Computed values

Q: What does TASK give for a •O=Hf2 center near the interface of a-HfO₂ with single-layer MoS₂ (within non-crystalline HfO₂, 1.2 Å from interface no. 1) (remark: one site in one model; one charge is only metastable; the glass itself may hold the carrier; the same calculation in HSE06 missed its lab check)?
A: The (+1/0) charge transition level above the VBM of monolayer MoS₂ is -0.07 eV, the (+1/-1) charge transition level above the VBM of monolayer MoS₂ is -0.17 eV and the (0/-1) charge transition level above the VBM of monolayer MoS₂ is -0.27 eV.